First-principles data

Crystal & System & Method & Remark & Bader charge of Al (ground state) [e] & Bader charge of Al (with the core hole, counting its charge) [e] & Adsorbate's gain of Bader electrons with the core hole (which overstates the charge transfer) \\
\hline
amorphous Al2O3 with 7.2 OH per nm² & Al atom (bonded to C and 2 Cl, and to O of the surface) of intact adsorbed AlMeCl2, coverage 0.90 per nm² & r2SCAN on r2SCAN+rVV10 geometries & one small patch, and a learned potential made the glass; the surface is metastable, as it has a lower form & 2.37 & 2.54 & 0.17 \\